Q: What does r²SCAN ΔSCF on r²SCAN+rVV10 geometries give for a surface O atom (bonded to H and 2 Zn; donating an H bond to O; 0.1 Å above the adsorbate-free surface's top heavy atom) beside intact adsorbed H2O on hydroxylated wurtzite ZnO(0001) with a bridging OH density of 5.6 × 10¹⁴ cm⁻² (surface coverage 0.92 nm⁻²) (remark: the slab has an unscreened polarization field; a bond of the surface opens)?
A: The O 1s core-level shift from the substrate line (final-state part only) is 0.91 eV.